First-principles data

[ωB97M-V/SMD//B3LYP-D4] the aqueous cleavage of the Si-Si bond of Si(OH)3-SiH3 (a cluster model of silicon) by OH⁻ with N(CH3)4⁺, 3 further explicit waters, etchant at 1 mol/L, its parts already together, associative path (remark: this method missed its lab check): electronic energy of the product complex relative to the separated reactants = -186.8 kJ/mol
[r²SCAN] amorphous In-Ga oxide (In:Ga = 1:1), In atom (bonded to 6 O; 3.30 Å from the defect) at an O vacancy holding two H (charge 0; as two H on metals; the missing O was bonded to 1 In and 2 Ga; nearest metals Ga at 1.8 Å, In at 2.1 Å, Ga at 2.9 Å, Ga at 3.0 Å and Ga at 3.3 Å) (remark: not checked against measurements; a learned potential made the glass; includes a lasting rearrangement of the glass; with the core hole its sign may differ): initial-state In 1s binding-energy shift (relative to its element's mean in the defect-free film) = -0.41 eV, initial-state In 1s binding-energy shift (relative to the same atom without the defect) = -0.50 eV
[r2SCAN+rVV10] initially bare cubic TaN(100), after adsorbing 10.4 Cl per nm², 0.77 nm² cell (remark: a rebuilt layer, which a real surface needn't reach; r2SCAN+rVV10's magnetism here may be an artefact; the slab may be too thin; the starting surface has a lower form): number of broken back bonds in the cell = 4
[DD-PBE0 on HSE06 geometries] α-quartz O₂Si, Fe at the Si position (Fe_Si), charge -1, spin 5/2, about C2 symmetry, nucleus: Si with 4 O at 1.58 to 1.63 Å, 3.15 Å from the atom with the most spin, mean of 2 alike: net spin on the atom (in its Voronoi cell) = 0.011 electrons
[PBE0-D3(BJ)/SMD//B3LYP-D4 with no outer waters] aqueous conversion of C6H6O7²⁻ (singlet, closed by a hydrogen bond from an acidic OH to another of its oxygens, protonated at alcohol O and carboxyl O) to C6H6O7²⁻ (singlet, protonated at alcohol O and carboxyl O), ligand, in any protonation state: citrate (remark: not checked against measurements): standard Gibbs energy change at 25 °C = 31.6 kJ/mol
[r²SCAN] Ti2N (P42/mnm), C trapped at a vacancy of N, C next to 6 Ti: vibrational energy ħω of C in the fixed host (lowest of three modes) = 67 meV, vibrational energy ħω of C in the fixed host (middle of three modes) = 78 meV, vibrational energy ħω of C in the fixed host (highest of three modes) = 81 meV
[scalar-relativistic PBE0] an isolated pair of neutral Mn and Y atoms, lowest electronic state found, relative to the separate atoms (remark: not checked against measurements): interaction energy (2 Å apart) = 0.481 eV, interaction energy (2.2 Å apart) = -0.023 eV
[harmonic transition-state theory on rev-vdW-DF2] elementary step SiClF* + * → SiCl* + F* on CoSi₂(111) with Si termination (remark: this method missed its lab check on barriers): log10 of the forward rate constant in s⁻¹ (200 °C) = 3.1, log10 of the forward rate constant in s⁻¹ (300 °C) = 4.8, log10 of the forward rate constant in s⁻¹ (400 °C) = 6.0, log10 of the backward rate constant in s⁻¹ (300 °C, per site at unit coverages) = 6.6
[r2SCAN+rVV10] OH on clean Si₀.₅Ge₀.₅(100), p(2×2) reconstruction with asymmetric (buckled) dimers, undissociated, 0.82 molecules/nm² (remark: this method missed its lab check; one random arrangement of the alloy): adsorption energy (negative if bound) = -4.38 eV
[r2SCAN+rVV10] wurtzite CdSe, Sn at the Se position (Sn_Se): distance from the Sn atom to its nearest neighbour, Se (charge +4) = 2.82 Å, displacement of the Sn atom from the lattice site (charge +4) = 1.70 Å, distance from the Sn atom to its nearest neighbour, Se (charge +2) = 2.76 Å, displacement of the Sn atom from the lattice site (charge +2) = 2.10 Å
[r²SCAN] amorphous In-Ga oxide (In:Ga = 3:1), O atom (bonded to 3 In and 1 Ga; 3.35 Å from the defect) at an O vacancy holding one H (charge -1; as H on metal; the missing O was bonded to 2 In and 1 Ga; nearest metals In at 2.0 Å, In at 2.0 Å, In at 3.4 Å, In at 3.4 Å and In at 3.5 Å) (remark: not checked against measurements; a learned potential made the glass; metals trap two of the electrons, and in HSE06 such forms are almost never as stable as charge +1; without the cell's charged background, about 0.2 eV higher per unit of positive charge; with the core hole its sign may differ): initial-state O 1s binding-energy shift (relative to its element's mean in the defect-free film) = -0.29 eV, initial-state O 1s binding-energy shift (relative to the same atom without the defect) = -0.01 eV
[HSE] β-Si3N4 (P63/m), Mn on Si's site, charge -1, spin 2, about Cs symmetry, nucleus: Si with 4 N at 1.70 to 1.74 Å, 2.99 Å from the atom with the most spin (remark: the isotropic part lacks core polarization): principal ²⁹Si hyperfine value (smallest in size) = -3.69 MHz, principal ²⁹Si hyperfine value (middle in size) = -4.11 MHz, principal ²⁹Si hyperfine value (largest in size) = -6.27 MHz
[RPBE//rev-vdW-DF2] Rh(CH3C(O)CHC(CH2)O)(acac) adsorbed on Rh(111) precovered with 2.5 I per nm², 1.57 nm² cell, acac: acetylacetonate (remark: the same calculation in rev-vdW-DF2 missed its lab check on clean surfaces): formation energy (against Rh(s), CH4(g), H2O(g) and H2(g)) = 14.85 eV, change in adsorption energy from the clean surface (positive if weaker) = 0.64 eV
[RPBE//rev-vdW-DF2] elementary step B2* → 2B* on the Ru(101̄5) surface (remark: not checked against measurements): reaction energy (each species adsorbed separately) = -0.88 eV
[ωB97M-V//ωB97X-D3(BJ)] gaseous MnOF2⁻, anion of: difluorooxomanganese: ground-state spin multiplicity = 5
[transition-state theory on rev-vdW-DF2//r2SCAN+rVV10] bare copper(111), reaction PhPO3H2 → C6H6O3P* + H* (by C-H scission; PhPO3H2 = phenylphosphonic acid), 0.88 nm² supercell, gas pressure 10 Pa (remark: this method missed its lab check on sticking probabilities; with estimated vibrations): log10 of the rate constant of the reaction from the adsorbed state in s⁻¹ (250 °C) = -2.7
[PBE0-D3(BJ)/SMD//B3LYP-D4] aqueous SiF₃-OSi(NH₂)₃ + HF + H₃O⁺ reaction (Si–O cleavage, silicon oxynitride cluster model), 3 additional explicit water molecules, 1 M preassociated etchant, associative pathway (remark: this method missed its lab check): Gibbs energy barrier at 25 °C (largest rise from the reactants or any minimum reached first) = 38.7 kJ/mol, log10 of the Eyring rate per bond in s⁻¹ (25 °C, 1 mol/L of preassociated etchant) = 6.0
[r²SCAN] monoclinic HfO₂ (P2₁/c, no. 14), Ir at the Hf position (Ir_Hf), spin magnetic moments of 0 and 1 μB in charge states -5 and -6, respectively, metastable in charge state -5 (remark: the same atoms are lower as another defect; an unsure charge correction; one charge would lose its carrier to a band; this method missed its lab check): transition level above valence band (-5/-6) = 4.79 eV, transition level below conduction band (-5/-6) = -0.20 eV
[ωB97M-V/SMD//B3LYP-D4] aqueous cleavage of the Sn-O bond of Sn(OH)3-OSn(OH)2CH3 (a cluster model of a tin-oxo resist) by acid hydrolysis with H3O⁺, hydrolytic pathway, 1 M etchant, 3 added explicit waters (remark: this method missed its lab check; includes the metal's uptake of water; the metal may hold too few waters; forms with a further bridge, which can be much lower, were left out): electronic energy of the reactant complex relative to the separated reactants = -148.6 kJ/mol, electronic energy of the transition state relative to the separated reactants (Sn-O breaks) = -86.1 kJ/mol, electronic energy of the product complex relative to the separated reactants = -122.9 kJ/mol
[LC-ωPBE-D3(BJ)/SMD//B3LYP-D4 with no outer waters] aqueous conversion of [Ni(C5H7O2)(OH)(H2O)3] (octahedral, triplet, ligand bound by 2 carbonyl O) to [Ni(C5H7O2)(OH)(H2O)2] (square pyramidal, triplet, ligand bound by 2 carbonyl O), balanced by liquid water; ligand, in any protonation state: acetylacetonate (remark: not checked against measurements): standard Gibbs energy change at 25 °C = -1.0 kJ/mol
[HSE] O vacancy holding one H in amorphous In-Ga oxide (In:Ga = 1:2), site neighbors: 2 × In and 1 × Ga, 4-site mean, Fermi level: CBM, references: ½O₂, ½H₂ (remark: a learned potential made the glass; not checked against measurements; some of its traps are shallow in r2SCAN, and may ionise in a larger cell): formation energy (charge -1) = 4.06 eV
[r2SCAN+rVV10] clean α-Al₂O₃(0001), etch step *Al + *OH + HF(g) → *Al-F + H2O(g) (HF turning OH into H2O; once the site has reacted with 1 HF), A = 1.37 nm² per surface cell (remark: the saddle covers only a later part of the step): zero-point correction to the activation barrier (from the adsorbed state) = -0.12 eV, zero-point correction to the transition-state energy (relative to the separated reactants) = -0.03 eV
[RPBE on r2SCAN geometries] Mo_i in amorphous Ta₅₀N₃₂O₁₈, relaxed from the largest voids, site-averaged (remark: not checked against measurements; a learned potential made the glass; the glass settled further at some sites): solution energy (against bulk Mo) = 1.35 eV
[harmonic transition-state theory on RPBE//rev-vdW-DF2] MoOI₄* → MoOI₃* + I* on Mo(321): log10 of the forward rate constant in s⁻¹ (200 °C) = 10.0, log10 of the forward rate constant in s⁻¹ (300 °C) = 10.4, log10 of the forward rate constant in s⁻¹ (400 °C) = 10.7, log10 of the reaction probability per collision from the gas (300 °C) = 0.0
[r2SCAN+rVV10] amorphous-phase MgSiO₃, reaction Mg-O + H2O → Mg-OH + H-O of one molecule with one Mg-O bond, at one 1.99 Å bond picked as typical, with the attacked Mg bonded to 5 O, and the leaving O to 1 Si and 2 Mg at angles of 121° and 145° to the bond, at the transition state (remark: a learned potential made the glass; other bonds change too; the attacked bond doesn't fully break; the product is barely a minimum): Bader charge of the attacked Mg = 1.71 e, Bader charge of the leaving O = -1.52 e, Bader charge of the molecule's O = -1.42 e, Bader charge of the transferred H = 0.66 e
[harmonic transition-state theory on rev-vdW-DF2] CNH₂(ads) → NH₂(ads) + C(ads) on Si-terminated Mo₃Si(110) (remark: this method missed its lab check on barriers): log10 of the forward rate constant in s⁻¹ (200 °C) = 0.8, log10 of the forward rate constant in s⁻¹ (300 °C) = 3.1, log10 of the forward rate constant in s⁻¹ (400 °C) = 4.7, log10 of the backward rate constant in s⁻¹ (300 °C, per site at unit coverages) = 2.8
[PBEsol + defect scattering theory] cubic AlRh (Pm3̄m, no. 221), Ni at the Rh position (Ni_Rh) (remark: not checked against measurements): residual resistivity in the dilute limit = 5.04 μΩ cm per at.%
[ωB97M-V//ωB97X-D3(BJ)] gas-phase dissociative ionization e⁻ + HfF2(NMe2)2 → HfF2(NMe2)⁺ + NMe2 + 2 e⁻ (remark: not checked against measurements): thermochemical threshold energy at 0 K = 10.85 eV
[PBEsol on HSE06 geometries] AsGa, H interstitial adjacent to the As vacancy (Hᵢ–V_As), charge +1, spin 1/2, about Cs symmetry, nucleus: Ga with 3 As at 2.46 to 2.48 Å and 1 H at 2.79 Å, with the most spin (remark: this charge is never the stable one): net spin on the atom (in its Voronoi cell) = 0.277 electrons
[PBEsol ΔSCF on r2SCAN+rVV10 geometries] clean NiAl(110) surface, surface Al atom (bonded to 6 Ni and 4 Al, and to O of the adsorbate; 0.1 Å above the adsorbate-free surface's top heavy atom) beside intact adsorbed H2O2, surface concentration Γ = 1.08 nm⁻² (remark: its lab check passed, but had no case like this; at best metastable, as a reacted form is lower): core-level Al 2p3/2 binding-energy shift (relative to the substrate's own line) = 0.32 eV
[scalar-relativistic ωB97M-V] boron–germanium neutral-atom pair in isolation, lowest-energy state found, zero impact parameter, as a function of c.m. collision energy (remark: not checked against measurements): distance of closest approach (at 1 eV) = 1.479 Å, distance of closest approach (at 3 eV) = 1.392 Å, distance of closest approach (at 10 eV) = 1.223 Å, distance of closest approach (at 30 eV) = 0.993 Å, distance of closest approach (at 100 eV) = 0.727 Å, distance of closest approach (at 300 eV) = 0.527 Å
[optB88-vdW//rev-vdW-DF2] NiSi (Pnma), (102) surface, outer planes as cut: Si/Si/Ni/Si at depths of 0.0/0.1/0.3/0.4 Å, axes: 5.2 × 3.4 × 5.6 Å (remark: not checked against measurements): work function = 4.88 eV [measured: NiSi (Pnma): work function 4.82 eV]